Calculated properties

crystal  symmetry  case  method  remark  result
monoclinic hafnium(IV) oxide  P2₁/c, #14  As atom occupying a Hf lattice site (AsHf), defects of charge +1 at 1×10²⁰ cm⁻³, no scattering by free electrons or holes, mean over crystal directions  r2SCAN + T-matrix and Boltzmann transport  this method missed its lab check on dopants that give free carriers; the host's anharmonic force constants fit less well than usual  lattice thermal conductivity at 300 K (with only the defect's mass change) 12.5 W/(m K)
second intermediate in the aqueous cleavage of the Si-Si bond of Si(SiH3)(OH)2-SiH3 (a cluster model of silicon) by HF  -  6 further explicit waters, etchant at 1 mol/L, associative path; at this point: with the bond broken and a new group on the center  B3LYP-D4/C-PCM  -  Si-Si distance (bond to the leaving group) 4.140 Å; Si-F distance (new bond) 1.625 Å; angle between the new bond and the bond to the leaving group 132 degrees
homogeneous gas reaction in which MoOCl₃ and Zn(C₂H₅)₂ swap ligands to yield MoO(C₂H₅)Cl₂ and Zn(C₂H₅)Cl  -  -  ωB97M-V//ωB97X-D3(BJ)  -  Eckart tunneling factor at the highest transition state (100 °C) 1; Eckart tunneling factor at the highest transition state (200 °C) 1; Eckart tunneling factor at the highest transition state (300 °C) 1; Eckart tunneling factor at the highest transition state (400 °C) 1
orthorhombic dinickel silicide  Pnma, #62  unsupported (010) film with a thickness of 0.37 nm, made, 2-atomic-layer-thick film  DFT-r2SCAN  -  relaxed interlayer spacing (layers 1 and 2 from the top) 1.814 Å
4H-carborundum  -  P-Mg pair (PC–MgSi), 4H polytype, charge +2, spin 3/2, on the quasi-cubic site of C and the quasi-cubic site of Si, about C3v symmetry, nucleus: C with 4 Si at 1.87 to 1.90 Å, 2.85 Å from the atom with the most spin, mean of 6 alike  DD-PBE0 on HSE06 geometries  -  isotropic ¹³C hyperfine coupling a 3.52 MHz; axial ¹³C hyperfine coupling b (A∥ = a + 2b) 2.42 MHz; net spin on the atom (in its Voronoi cell) 0.066 electrons
amorphous In-Ga-Zn oxide (In:Ga:Zn = 1:2:1)  -  Zn atom (bonded to 3 O and 1 H; to 4 O without the defect; 1.73 Å from the defect) at an O vacancy holding one H (charge -1; as H on metal; the missing O was bonded to 1 In and 2 Zn; nearest metals Zn at 1.7 Å, Zn at 1.9 Å, In at 2.3 Å, Ga at 3.3 Å and Ga at 3.7 Å)  LAK on r2SCAN geometries  such values missed their lab check; a learned potential made the glass; metals trap two of the electrons, and in HSE06 such forms are almost never as stable as charge +1  quadrupole coupling C_Q of ⁶⁷Zn 18.0 MHz
wurtzite AlN  P63mc  interstitial Co, charge +1, 2 unpaired electrons  DFT-PBEsol  -  distance from Co to Al (the 4th to 6th nearest Al) 2.42 Å; stretching force constant between Co and Al (the 4th to 6th nearest Al) 4.0 eV/Å²
silicon-rich a-SiN:H ([H] = 13 at.%, cell composition Si₅₂N₅₆H₁₆)  -  reaction Si-H + HBr → Si-Br + H2 of one molecule with one Si-H bond, at one 1.5 Å bond picked for a low transition state and for a low product, with the attacked Si bonded to 1 H, 2 N and 1 Si, and the leaving H to 1 Si  PBE0-D3(BJ) on r2SCAN+rVV10 geometries  barely checked against measurements; the glass is a bond-switching model; probably about 0.2 eV too low, to judge by coupled cluster on molecules  transition-state energy (relative to the free gas and the empty glass) -0.09 eV; activation barrier (from the molecule's lowest state beside the bond) 0.32 eV
zinc monoselenide  -  Pb atom occupying a Zn lattice site (PbZn), most stable geometry for each charge state  DD-r2SCAN  not checked against measurements  relaxation volume (charge 0) 26.4 Å³; slope of the formation energy with tensile biaxial strain in the (001) plane (charge 0) -91 meV/%; slope of the formation energy with tensile strain under uniaxial stress along [110] (charge 0) -46 meV/%
reaction C2H2* → 2 CH* on Ru/Si-terminated CsCl-type RuSi(110) precovered with 14.4 Si per nm²  -  surface cell area 0.97 nm²  rev-vdW-DF2  not checked against measurements; the surface itself rearranges; an adsorbed state may be short-lived  reaction energy (each species adsorbed separately) -1.06 eV
interstitial Ge in amorphous AlN  -  in the 0 charge state, mean over the most stable site of each cell  PBEsol on r2SCAN geometries  not checked against measurements; a learned potential made the glass  solution energy (against bulk Ge) 1.76 eV; solution energy (against a free Ge atom) -2.39 eV
quartz (silicon(IV) oxide)  P3₂21, #154  Sn-As pair (SnSi–AsSi), charge 0, spin 1/2, about C1 symmetry, nucleus: O with 1 As at 1.74 Å and 1 Sn at 1.93 Å, 1.74 Å from the atom with the most spin  DFT-HSE06  this charge is never the stable one  net p spin on the atom (in its PAW sphere) 0.022 electrons